DFT results

Ge<sub>3</sub>Ir<sub>2</sub>Sc<sub>3</sub> (space group Cmcm, no. 63)
functional: r2SCAN
modulus of rigidity (G): 54 GPa
Young's modulus of elasticity: 144 GPa

HfTaSe (space group P4/nmm)
functional: r²SCAN+D4
modulus of rigidity (G): 41 GPa
Young's modulus of elasticity: 103 GPa

AuLi<sub>8</sub> (space group I4/mmm, no. 139)
functional: PBEsol
modulus of rigidity (G): 8 GPa
Young's modulus of elasticity: 22 GPa

HfTcV (space group Imma, no. 74)
functional: r2SCAN
modulus of rigidity (G): 71 GPa
Young's modulus of elasticity: 192 GPa

B<sub>4</sub>ReY (space group Pbam, no. 55)
functional: r²SCAN+rVV10
modulus of rigidity (G): 207 GPa
Young's modulus of elasticity: 482 GPa

CuNi3O6 (space group Cmmm)
functional: r2SCAN
modulus of rigidity (G): 80 GPa
Young's modulus of elasticity: 214 GPa

Zr10Sn5Bi3 (space group P-62m)
functional: r²SCAN+rVV10
modulus of rigidity (G): 68 GPa
Young's modulus of elasticity: 170 GPa

CsLiSe (space group P4/nmm, no. 129)
functional: r2SCAN
modulus of rigidity (G): 13 GPa
Young's modulus of elasticity: 32 GPa

Cu<sub>2</sub>Te<sub>4</sub>Tl<sub>2</sub>Zr (space group C2/m, no. 12)
functional: r²SCAN+rVV10
modulus of rigidity (G): 19 GPa
Young's modulus of elasticity: 49 GPa

Ga4Cr2O9 (space group P-3c1)
functional: r²SCAN+U
modulus of rigidity (G): 112 GPa
Young's modulus of elasticity: 290 GPa

Cd<sub>5</sub>OS<sub>4</sub> (space group I-4, no. 82)
functional: r²SCAN+rVV10
modulus of rigidity (G): 16 GPa
Young's modulus of elasticity: 44 GPa

LaMgNi2 (space group Pnma)
functional: r2SCAN
modulus of rigidity (G): 23 GPa
Young's modulus of elasticity: 63 GPa